crystal, symmetry, method, remark, mixing energy relative to HfPt and VPt in the P4/nmm structure [meV per atom]
Hf1 Pt2 V1, "Imma, no. 74", PET-OMAD-S (machine-learned potential), doubtful: the cell and its end members may not have kept one structure, 61.41